## monoclinic HfO₂(001) after fluorination, with 7.6 F atoms/nm² in bridge sites, C atom (bonded to O and Mo; one of 6 alike) of intact adsorbed Mo(CO)6, coverage 0.95 per nm²
PBEsol ΔSCF on r²SCAN+rVV10 geometries results
remark: its lab check passed, but had no case like this; one of several forms of this termination; the surface is metastable, as it has a lower form
C 1s core ionization energy (relative to the vacuum level of the surface with no adsorbate, calibrated using one experimental peak): 293.51 eV

## α-cristobalite SiO₂(101) surface with 4.9 single silanol groups per nm², C atom (in C10H26MoN3O; bonded to N and 3 C; one of 2 alike) of the adsorbed product of the step O-Mo(NtBu)2(NMe2)* + H2O → O-Mo(NtBu)(NHtBu)(NMe2)(OH)* (earlier: Mo(NtBu)2(NMe2)2 binds at O-H and loses NMe2 as HNMe2), coverage 0.61 per nm²
HSE06 ΔSCF on r²SCAN+rVV10 geometries results
remark: its lab check passed, but had no case like this; the product may have lower forms
C 1s core ionization energy (relative to the vacuum level of the surface with no adsorbate, calibrated using one experimental peak): 291.78 eV